DFT results

PBEsol gives In$_4$PAsSb$_2$ (R3m) (remark: without LO-TO splitting) a highest zone-center phonon of 291 cm⁻¹.

PET-MAD-S 1.6 (machine-learned potential) predicts that intermetallic BaHfIrAl (F-43m) (remark: without LO-TO splitting) has a highest zone-center phonon of 236 cm⁻¹.

r²SCAN predicts that copper magnesium indium selenide (Cu$_2$MgIn$_2$Se$_5$) (Cm) (remark: without LO-TO splitting) has a highest zone-center phonon of 308 cm⁻¹.

MACE-MPA-0 (machine-learned potential) gives Cu$_2$GeS$_2$Se (Imm2) (+0.5% (001) biaxial strain) (remark: without LO-TO splitting) a highest zone-center phonon of 325 cm⁻¹.